Computed values

With LDA + Kubo-Greenwood on PBEsol geometries, we obtain for a random distribution of Co on the Cu sublattice of Cu in Fm-3m, no. 225 (12.0 defects per 100 lattice sites, initialized ferromagnetically, no phonons, orientationally averaged) (remark: functionals differ widely on it; from only two cells) a residual resistivity ρ_↑ of the spin channel parallel to the initial magnetic moments of 14 micro-ohm cm and a spin-down residual resistivity (spin antiparallel to the initial moments) of 220 micro-ohm cm.
Calculations on anti-site disordering in CoSi$_2$ in Fm-3m, no. 225 (S = 0.89 on a scale from 0 (random) to 1 (ordered), ferromagnetic start, no lattice vibrations, directional average) with PBEsol + Kubo-Greenwood (remark: not checked against measurements) yield a residual resistivity ρ_↑ of the spin channel parallel to the initial magnetic moments of 160 micro-ohm cm and a spin-down residual resistivity (spin antiparallel to the initial moments) of 200 micro-ohm cm.